Ti_Nb (site 4 of 4) in Nb6AsP5 (space group C2) (1-in-30 replacement) was studied in r²SCAN, where its energy of substitution equals -0.19 eV.
Ga_Zn in kesterite Cu2ZnSiSe4 (1-in-4 replacement) was studied in SevenNet-l3i5 (machine-learned potential), where its energy of substitution equals 0.39 eV.
Zn substituting for B in BAl3As4 (space group Amm2) (1 in 4) was studied in GGA-PBE (remark: doubtful: it includes the strain energy of another functional's geometry), where its energy of substitution equals -1.52 eV.
Within GGA-PBE, Ge_Al (site 1 of 2) in Al4C3 (space group C2/m) (doped at 1 in 16, biaxially strained by +1.2% in the (11-20) plane) is found to have an energy of substitution of 2.32 eV.
Ti_Zr in ordered Hf0.5Zr0.5O2 (space group Pmn21) (1-in-4 replacement) was studied in GGA-PBEsol, where its energy of substitution equals 1.29 eV.
F_S (site 2 of 3) in TiSn3S4Se4 (space group Cm) (1-in-8 replacement) was studied in GGA-PBEsol, where its energy of substitution equals -2.90 eV.
Within SCAN, Sc substituting for Al (site 1 of 5) in GaAl5N3P3 (space group Cm) (1 in 15) (remark: doubtful: it includes the strain energy of another functional's geometry) is found to have an energy of substitution of -1.12 eV.
Within PBE+D3(BJ), C_N (site 1 of 2) in phenacite-type Ge3N4 (1-in-16 replacement) (remark: doubtful: it includes the strain energy of another functional's geometry) is found to have an energy of substitution of 2.58 eV.
Within LAK, Al_In in ordered In0.25Ga0.75Se (space group P3m1) (1-in-4 replacement) (remark: doubtful: it includes the strain energy of another functional's geometry) is found to have an energy of substitution of -0.47 eV.
Sn_Ga in InGa2Al3P6 (space group Cm) (1-in-6 replacement) was studied in PET-OMat-S (machine-learned potential), where its energy of substitution equals 1.03 eV.
Fe substituting for Au in Au (space group Fm-3m) (1 in 27) was studied in GGA-PBEsol (remark: doubtful), where its energy of substitution equals 0.71 eV.
W substituting for Zr in Zr2TaC2N (space group I4/mmm) (1 in 10) was studied in r²SCAN, where its energy of substitution equals 2.56 eV.
Within GGA-PBE, C_N (next to 2 Si) in Hf3Si3N8 (space group R3) (1-in-16 replacement) is found to have an energy of substitution of 3.07 eV.
Si substituting for C in Zr2CS MAX phase (space group P63/mmc) (1 in 8) was studied in r²SCAN (remark: doubtful: it includes the strain energy of another functional's geometry), where its energy of substitution equals 2.33 eV.
Within MACE-MPA-0 (machine-learned potential), C substituting for N (next to 1 Ga and 3 In) in InGaN2 (space group P3m1) (under +0.75% of biaxial strain in the (0001) plane (on the ordered crystal's own axes), 1 in 18) is found to have an energy of substitution of 2.20 eV.
Within DFT-LDA, Sb_Si (site 4 of 6) in ordered Ge0.4Si0.6 (space group Cm) (1-in-18 replacement) (remark: doubtful: it includes the strain energy of another functional's geometry) is found to have an energy of substitution of 0.92 eV.
Vanadium at the Zr position in ZrP2 (space group Pnma) (1-in-8 replacement) was studied in TPSS (remark: doubtful: it includes the strain energy of another functional's geometry), where its energy of substitution equals 2.53 eV.
Bi_Sr in SrTiO3 (space group P4/mmm) (doped at 1 in 6, biaxially strained by +1% in the (001) plane) was studied in SevenNet-0 (machine-learned potential), where its energy of substitution equals 5.27 eV.
Within GGA-PBEsol, Al_Sn in ordered Sn0.5Ge0.5 (space group F-43m) (1-in-16 replacement) is found to have an energy of substitution of 0.09 eV.
Within GGA-PBEsol, In_Co in Mg2CoZnO4 (space group Pmm2) (1-in-4 replacement) is found to have an energy of substitution of -0.61 eV.
Sb substituting for Mg in H4MgZnO4 (space group C2/m) (1 in 4) was studied in PBE+D3(BJ), where its energy of substitution equals 6.87 eV.
Ni_Zn in Zn2Al5 (space group C2/m) (1-in-10 replacement) was studied in r²SCAN+rVV10 (remark: doubtful: it includes the strain energy of another functional's geometry), where its energy of substitution equals -0.92 eV.
Zn_In in Y3In2N5 (space group R-3m) (1-in-6 replacement) was studied in SevenNet-l3i5 (machine-learned potential), where its energy of substitution equals 0.41 eV.
P_Ge (site 1 of 2) in 4H-Ge (1-in-32 replacement) was studied in r²SCAN (remark: doubtful: it includes the strain energy of another functional's geometry), where its energy of substitution equals 0.49 eV.